Q: What does PBEsol give for CoRh₄La₂As₃ [P4̄m2] (remark: doubtful)?
A: The spin polarisation near the Fermi level is -21.73 % and the largest on-site spin moment is 1.720 Bohr magnetons.

Task: estimate the PBEsol result for AlZnRh₄Sc₂ [R3̄m].
Answer: incompressibility 177 GPa